crystal & space group & system & method & remark & result \\
\hline
TaReSi & P31m & Nb substituting for Ta, 1 in 9 & GGA-PBEsol & - & density of states within about 0.4 eV of the Fermi level 0.552 states/eV per atom \\
AgCu$_{2}$Ru & - & (11-20)-cut slab, thickness ≈ 8 Å, Rh substituted for the outermost Ag & HISS & - & work function 4.48 eV \\
AlFeGe & P4/nmm & (001) face, film 10.9 angstroms in thickness & rev-vdW-DF2 & - & density of states within about 0.2 eV of the Fermi level 0.580 states/eV per atom \\
Sc5SiSe4 & I4/m & - & PET-MAD-S 1.6 (machine-learned potential) & - & elastic constant C44 41.93 GPa; Poisson's ratio (Hill average) 0.228; longitudinal speed of sound in a polycrystal 5.705 km/s; transverse speed of sound in a polycrystal 3.386 km/s; elastic Debye temperature 407.8 K \\
AuCu$_{6}$Sn$_{5}$ & Pm & Ge$_\text{Sn}$ defect (site 4 of 5), substitution level 1/10 & r²SCAN & - & density of states within about 0.4 eV of the Fermi level 0.310 states/eV per atom \\
InTi & - & (001)-cut slab, ~10 Å thick ({10-10} of the parent hexagonal lattice), outermost In replaced by Ga & HSE & - & density of states within about 0.2 eV of the Fermi level 0.408 states/eV per atom; spin polarisation near the Fermi level 60.36 %; largest spin moment on one atom 1.330 μB \\
Ba2Zn4In3Sn & C222 & - & r²SCAN & - & density of states within about 0.4 eV of the Fermi level 0.386 states/eV per atom \\
Hf$_{2}$PtSe$_{3}$Te$_{3}$ & Cm & freestanding sheet, 2-layer slab & HSE06+D3 & doubtful: the cells may differ in a second way, such as a distortion that only some of them made, so their differences needn't come from the stated change & ionization potential 5.05 eV \\
AgBiCaSr & F-43m & neutral Bi$_\text{Sr}$ defect, 32-atom host supercell & GGA-PBEsol & doubtful: the moment doesn't fit the electron count, so bands are partly filled on this k-mesh & net spin moment of the cell 0.601 μB; largest spin moment on one atom 0.097 μB \\
Ga$_{2}$MgY$_{2}$ & P4/mbm & (100) face, film 7.3 angstroms in thickness & HISS+SOC & doubtful & density of states within about 0.2 eV of the Fermi level 0.682 states/eV per atom \\
CaLa$_{3}$Te$_{4}$ & P6$_{3}$/mmc & neutral V$_\text{La}$ defect (site 2 of 2), vs. pure elements, 64 atoms/cell & MACE-MPA-0 (machine-learned potential) & - & defect formation energy 1.46 eV \\
Ge$_{2}$N$_{8}$Si$_{3}$Sn & Cc & - & HSE & - & mean electron mass 0.36 electron masses \\
Cs2Na4CuAgO4 & Cmmm & - & DD-RSH-CAM & - & median energy of the optical transitions 9.073 eV \\
Ca$_{2}$RhZn$_{3}$ & R-3m & neutral V$_\text{Rh}$ defect, vs. pure elements, 24 atoms/cell & GGA-PBEsol & - & defect formation energy 2.06 eV \\
Hf$_{3}$Pd$_{4}$Si$_{4}$ & Immm & Ge$_\text{Si}$ defect (next to 6 Hf, 2 Pd and 1 Si), 25% Ge doping & OFR2 & - & density of states within about 0.4 eV of the Fermi level 0.310 states/eV per atom \\
Br$_{6}$Mg$_{2}$Ni & C2/m & freestanding sheet, 1L nanosheet & r²SCAN+D3(BJ) & - & cleavage energy 0.21 J/m² \\
Ba$_{7}$Bi$_{3}$O$_{2}$ & I4/mmm & neutral N$_\text{i}$ defect, 24-atom host supercell & GGA-PBEsol & - & density of states within about 0.4 eV of the Fermi level 0.319 states/eV per atom \\
ScPdAuZn & F-43m & (110) surface, 13.5 Å film & r²SCAN & - & surface energy 1.22 J/m² \\
Ir$_{6}$Ti$_{6}$YZr$_{5}$ & Cm & middle pair & r²SCAN & - & density of states within about 0.4 eV of the Fermi level 0.734 states/eV per atom \\
GeHf$_{2}$Si$_{2}$TiZr$_{3}$ & Amm2 & - & GGA-PBEsol & - & density of states within about 0.4 eV of the Fermi level 0.690 states/eV per atom; energy of mixing from Zr3Ti3GeSi2 and Zr3Hf3GeSi2 in the P-62m structure 4.929 meV/atom \\
HfO$_{8}$SrV$_{2}$ & P-3m1 & neutral vanadium self-interstitial, 36-atom host supercell & HISS & - & calculated gap between filled and empty levels 3.225 eV; net spin moment of the cell 5 μB; largest spin moment on one atom 1.621 μB \\
Ca$_{4}$IrO$_{6}$ & R-3c & Ag$_\text{Ir}$ defect, substitution level 1/4 & HSE & doubtful & calculated widest gap near the Fermi level 2.032 eV; net spin moment of the cell 6 μB \\
Br$_{3}$Li$_{2}$Rb & Immm & - & r²SCAN & - & calculated band gap 4.96 eV \\
BiInMg$_{2}$ & P4/mmm & Sn$_\text{Bi}$ defect, substitution level 1/8 & r²SCAN & - & density of states within about 0.4 eV of the Fermi level 0.352 states/eV per atom \\
Fe$_{2}$GeHf & Fm-3m & - & HISS & - & calculated band gap 2.19 eV \\
LaPd4ZnAl2 & R-3m & neutral La-on-Al antisite, 32-atom cell & vdW-DF-C09 & - & density of states within about 0.4 eV of the Fermi level 0.466 states/eV per atom \\
MoSi$_{2}$Ta$_{2}$ & P4/mbm & - & HSE03 & - & density of states within about 0.2 eV of the Fermi level 0.454 states/eV per atom \\
Mg2Ni3O8 & C2/m & Co substituting for Ni (site 1 of 2), 1 in 6 & GGA-PBEsol & - & net spin moment of the cell 1 μB; largest spin moment on one atom 0.683 μB \\
CdMgS$_{6}$Zn$_{4}$ & P3m1 & neutral V$_\text{S}$ defect (site 4 of 6), vs. pure elements, 36 atoms/cell & HSE & - & defect formation energy 4.17 eV \\
Co$_{2}$O$_{4}$Rb$_{5}$ & P-1 & Ni$_\text{Co}$ defect (3-fold site), substitution level 1/8 & HSE & doubtful: it includes the strain energy of another functional's geometry & substitution energy 0.51 eV \\
MgScCuZn & F-43m & (110) surface, 9.0 Å film & r²SCAN & - & work function 3.76 eV \\
AcNaPo$_{2}$ & R-3m & - & r²SCAN & - & energy of formation -1.43 eV per atom \\